Computed values

## ordered Si0.625Ge0.375 (P-43m), pressure: 0.5 GPa
r²SCAN results
calculated band gap: 0.69 eV

## rhombohedral KO3I
HSE06@PBE results
calculated band gap: 3.54 eV
measured: KO3I (P1): optical gap = 4.02 eV (single crystal, 298 K, optical absorption edge)

## In2Ga2SSe3 (P3m1), under biaxial strain of -1% in the (0001) plane
PBE+D3(BJ) results
calculated band gap: 0.76 eV

## MoReSe4, two-dimensional crystal, biaxial in-plane strain ε = +0.75%
r²SCAN results
calculated band gap: 0.00 eV